formula; system; theory; remark; result
pristine Cu(111); "tetrakis(dimethylamido)hafnium adsorbed on a full inhibitor layer of methanesulfonic acid (bound by MeSO3H → CH3SO3* + ½ H2; 5.4 per nm²), less one molecule per cell,, slab cell with a surface area of 1.48 nm²"; rev-vdW-DF2//r²SCAN+rVV10; "not checked against measurements; the inhibitors move aside, over an unknown barrier; the reference layer relaxed to a lower form"; adsorption energy for molecular (undissociated) adsorption, negative if favorable -1.09 eV
the gas-phase reaction MnBr2 → MnBr + Br; -; a collision-limit estimate on PBE0-D3(BJ); not checked against measurements; "upper-bound log10 k(p→∞) at 200 °C, with k in s⁻¹ -25.1; upper-bound log10 k(p→∞) at 300 °C, with k in s⁻¹ -17.8; upper-bound log10 k(p→∞) at 400 °C, with k in s⁻¹ -12.7"
bare Ru(0001); "reaction Ru(tmm)(CO)3 → Ru(tmm)(CO)2* + CO* (Ru(tmm)(CO)3 = tricarbonyl(trimethylenemethane)ruthenium) at a full inhibitor layer of thiophene (bound by thiophene → C4H4S*; 2.5 per nm²), 1.57 nm² cell"; rev-vdW-DF2//r²SCAN+rVV10; not checked against measurements; reaction energy before product desorption, relative to the separated reactants -1.35 eV
gaseous Cr(CO)5(PEt3); -; PBE0-D3(BJ); -; "closest Cr-C separation between the central atom and its ligands 1.850 Å; longest Cr–C distance from central atom to ligand 1.873 Å; Cr-L bond length (L bound through P) 2.353 Å; IAO charge on the central Cr 0.26 e; QTAIM charge on the central Cr 1.09 e"
HN(CH3)2/Mo(110); -; detailed balance with unit sticking on optB88-vdW//rev-vdW-DF2; the same calculation in rev-vdW-DF2 missed its lab check on binding energies; "log10 of the desorption rate constant in s⁻¹ at 200 °C 3.3; log10 of the desorption rate constant in s⁻¹ at 300 °C 5.6; log10 of the desorption rate constant in s⁻¹ at 400 °C 7.2"
wet-etch step in which aqueous H3PO4 breaks the Si-N bond of SiH2(NH2)-NHSiH3 (a cluster representing high-hydrogen-content nitride or polysilazane); plus 3 explicit H2O, etchant conc. 1 M, proceeding associatively; ωB97M-V/SMD//B3LYP-D4; "this method missed its lab check; the change with temperature is unreliable; probably overstates the barrier, as another protonated group would leave first; ωB97M-V's Si-N barriers are far below those from measured etch rates"; "largest free energy barrier at 80 °C measured from the reactants or any preceding minimum 38.1 kJ mol⁻¹; log10 of the reaction rate per bond in 1/s from the Eyring equation at 80 °C with 1 M etchant 7.2; largest free energy barrier at 160 °C measured from the reactants or any preceding minimum 39.9 kJ mol⁻¹; log10 of the reaction rate per bond in 1/s from the Eyring equation at 160 °C with 1 M etchant 8.1"
a-InGaZnO4 containing one V_O; mean over samples, EF = Ec, versus ½O2; DD-PBE0; "a learned potential made the glass; not checked against measurements"; E_f + Em (lowest formation energy, long-range migration barrier), q = +2 4.39 eV
gas-phase dissociative ionization e⁻ + Mo(CO)4(NMe3) → Mo(CO)4 + NMe3⁺ + 2 e⁻; -; B2GP-PLYP-D3(BJ)//ωB97X-D3(BJ); not checked against measurements; Eth (thermochemical, 0 K) 9.34 eV
polar o-ZrO2 with 6.25% of the cations replaced by Ge; biaxially strained (-1%) (111) film, one Zr30Ge2O64 special quasi-random supercell, monodomain state, direction 1 the long axis and direction 3 the polar axis, with P measured from fluorite; r²SCAN+rVV10; not checked against measurements; d33,f (clamped film, out-of-plane) -6.39 pm/V
O3 adsorbed on bare β-Mo2N(001); coverage 0.69 per nm², intact; vdW-DF2; "the surface is metastable, as it has a lower form; at best metastable, as a reacted form is lower in r2SCAN+rVV10"; shortest adsorbate–surface O–Mo distance 2.15 Å
amorphous Si2N2O with 1.7 NH2, 3.4 OH and 3.4 NH per nm²; etch step (*NH)2(*O)Si(OH) + HF(g) + HF(g) → (*NH)(*O)SiF(OH) + *NH2 + HF(g) (HF breaking the Si-N back bond, with a second HF as the proton's relay), at the Si that starts bonded to O at 1.62, O at 1.66, N at 1.70 and N at 1.73 Å, whose 1.73 Å bond breaks, 1.18 nm² cell; r²SCAN+rVV10; "one patch of a glass that a learned potential made; one site of one small amorphous model; the surface is metastable, as it has a lower form"; "energy of the highest occupied state of the initial slab, referenced to vacuum -5.58 eV; lowest unoccupied level of the slab relative to the vacuum level before reaction -1.15 eV"
an isolated pair of neutral B and Cu atoms; lowest electronic state found, head-on collision, by centre-of-mass energy; scalar-relativistic PBE0; not checked against measurements; "apsis of the collision at 1 eV 1.389 Å; apsis of the collision at 3 eV 1.297 Å; apsis of the collision at 10 eV 1.119 Å; apsis of the collision at 30 eV 0.908 Å; apsis of the collision at 100 eV 0.687 Å; apsis of the collision at 300 eV 0.508 Å"
a-InGaZnO (In:Ga:Zn = 2:1:2); "O atom (bonded to 1 In, 1 Ga and 1 Zn; 2.92 Å from the defect) at an O vacancy holding one H (charge +1; as H on metal; the missing O was bonded to 3 In and 1 Zn; nearest metals Zn at 1.8 Å, In at 2.2 Å, In at 2.4 Å, In at 2.6 Å and In at 3.2 Å)"; HSE06 on r²SCAN geometries; "such values missed their lab check; a learned potential made the glass"; ¹⁷O QCC (C_Q) -3.61 MHz
amorphous Ga-Zn-O with Ga:Zn = 1:5; "Zn atom (neighbours O at 1.94, 2.01, 2.05 and 2.11 Å; H at 1.73 Å; nearest metal Zn at 2.84 Å; 1.73 Å from the defect) at interstitial H (charge 0; as H on metal; nearest metals Zn at 1.7 Å, Zn at 1.8 Å, Zn at 3.0 Å, Zn at 3.2 Å and Zn at 3.3 Å)"; HSE06 on r²SCAN geometries; "a learned potential made the glass; this form is never the stable one in HSE06"; "s contribution to the local spin moment in the PAW sphere -0.008 electrons; l = 1 projected spin population in the atom's PAW augmentation sphere 0.004 electrons; nd↑ − nd↓ in the atom's PAW sphere 0.075 electrons"
Al(CH3)2I* → Al(CH3)2* + I* on the Al-terminated Al3Ti(110) surface; -; RPBE//rev-vdW-DF2; "no saddle, as the path falls straight to the products; further bonds break past the saddle; the top lies below the separated reactants or products"; barrier along the proposed path, relative to the gas-phase reactant -0.41 eV
hydrogenated amorphous silicon nitride (SiN:H) with 20% H (modelled as Si44N62H26); reaction Si-N + H2O → Si-OH + H-N of one molecule with one Si-N bond, at one 1.71 Å bond picked as typical, with the attacked Si bonded to 4 N, and the leaving N to 3 Si at angles of 111° and 131° to the bond, with the molecule beside it, before it reacts; r²SCAN+rVV10; the glass is a bond-switching model; "net Bader charge of the silicon atom under attack 3.09 e; q_Bader(leaving N) -2.32 e; Bader charge on the O atom of the molecule -1.28 e; Bader charge on the transferred H atom 0.60 e"